Computed values

compound & space group & system & theory & result \\
\hline
C10H6Br6N2O2 & P-1, triclinic & - & HSE06+D3(BJ) & computed direct band gap 3.111 eV \\
Fe2Co7Pt3 & Cm, monoclinic & -1% (001) biaxial strain & PBEsol & net spin moment 1.5 μB per atom \\
Ga5H9 & I4mm, tetragonal & - & HSE06+BSE & median optical excitation energy 5.170 eV \\
MoNbAs3 & C2/m & -1.6% biaxial strain in the (100) plane & HSE06 & density of states within about 0.2 eV of the Fermi energy 0.353 states/eV per atom \\
Ti8Co3Ag & P4/mmm, tetragonal & - & PBEsol & average volume per atom 14 Å3/atom \\
FePt2 & I4_1/amd, tetragonal & ↑↓↑↓ spin stacking of (110) planes & HSE06 & computed Eg 0.0 eV \\
ZrTi5Ga2O2 & Amm2 & - & PBEsol & E_f -1.4 eV/atom \\
C14H18Ag2Cl4N2 & C2/m, monoclinic & - & rVV10 & average volume per atom 11 Å3/atom \\
ordered Ge0.25Si0.75O2 & P2/m, monoclinic & - & PBEsol & average volume per atom 8 Å3/atom \\
Cu3Rh & P6_3/mmc, hexagonal & - & SG4 & average volume per atom 12 Å3/atom \\
C10H12Cl2AgN4O2 & P-1, triclinic & at p = 1.5 GPa & HSE06+D3(BJ) & average volume per atom 10 Å3/atom \\
C3H2F6O4S2 & P2_1, monoclinic & at p = 2 GPa & HSE06+D3 & maximum distance from S to its first-shell neighbors 1.420 Å; relative change in volume ΔV/V0 -12.40 % \\
Ru2PdNiSiGe3 & P1 & P1 order with 50% unlike pairs & HSE12s & computed Eg 0.0 eV \\
Ti2ZnGa3 & Cmmm, orthorhombic & - & HISS & computed Eg 0.0 eV \\
MnHfF6 & Fm-3m, cubic & magnetic configuration: parallel & r2SCAN0 & largest atomic spin magnetic moment 4.685 μB \\
C4H4N8 & P21/c & - & r2SCAN+D3(BJ) & electron band mass 1.65 m₀ \\